First-principles data

[PBEsol at r²SCAN's lattice] cubic Y2O3 (space group Ia-3, #206), N_O–V_Y complex, defect charge -3, C1 point symmetry: interatomic distance d_N–Y from the defect N, averaged over 2 adjacent Y atoms = 2.221 Å